{"compound": "asymmetric 43.2° grain boundary (5 -8 4)/(-10 -2 1) (Σ35) in fcc Al", "method": "DFT-r2SCAN", "excess volume per area [Å]": 0.46}